Sc₂S₃ (Fddd) was studied in DD-r2SCANH, where its offset of the lowest direct gap above the band gap computed with DD-r²SCANH equals 0.03 eV. Cu2Sb-type MnAlGe (P4/nmm) (j: 0.6, double counting: fixed, bands: r2scan, kelvin: 600) was studied in r2SCAN+DMFT at 600 K with J = 0.6 eV and a fixed double counting, paramagnetic, with an assumed rate for phonons, where its ρ (paramagnetic, DMFT, T = 600 K) equals 271 μΩ·cm and its paramagnetic DMFT Seebeck coefficient at 600 K equals -13 μV/K. Within r2SCAN+rVV10, RuTa₈ (I4/mmm) is found to have a ΔH_f of -0.15 eV atom⁻¹. Measurements on HfO2 (phase not stated) find a band gap of 5.6 eV (approximate, gate dielectric). HfO₂ (P4₂/nmc) was studied in HSE, where its calculated VBM–CBM gap equals 6.36 eV. Within Boltzmann equation in r2SCAN+rVV10, with Se's mass set to 127.6, ordered Mg₀.₈Zn₀.₂Se (R3m) (temperature: 300, grain: 20, mass of: Se, mass: 127.6) is found to have a mean phonon thermal conductivity κ_ph for 20 nm grains at 300 K from the Boltzmann transport equation with r2SCAN force constants and an altered mass for one atomic species of 3.45 W m⁻¹ K⁻¹. the (210) OsScB₂ surface (Pnma) was studied in r²SCAN, where its E_vac − E_F equals 4.50 eV. Within r²SCAN, In₃Ca₄Li (R-3m) is found to have a r2SCAN plasma frequency of 3.64 eV, a r2SCAN square-wire resistivity ρ (w = 8 nm, T = 300 K) of 66.3 μΩ·cm, a r2SCAN electron-phonon resistivity at 77 K in the Ziman approximation of 8.38 μΩ·cm, a τ_Drude(300 K) of 9.5 fs, a temperature coefficient of resistivity (TCR) due to electron-phonon scattering at 300 K, calculated with r2SCAN of 0.344 % per K and a ratio of the largest to the smallest principal resistivity calculated with r2SCAN of 1.01. the (130) SnZr₃C surface (Cmcm) was studied in r²SCAN, where its γ_surf equals 1.65 J m-2.